When V_O defect in the interface region of a-HfO2 on a-Al2O3 (within a-HfO2, 5.2 Å beyond interface 2, first shell of 4 Hf) is calculated with DFT-r2SCAN (remark: one site in one model; a metastable level in HSE06; the same calculation in HSE06 missed its lab check), the transition level above valence band of amorphous HfO2 (+1/0) is 3.01 eV.
When V_O defect in the interface region of a-HfO2 on a-SiO2 (depth in a-HfO2 = 0.3 Å, relative to interface 1) is calculated with DFT-HSE06 (remark: one site in one model; a lower structure may be missing; this method missed its lab check), the transition level above valence band of amorphous HfO2 (+2/0) is 3.16 eV.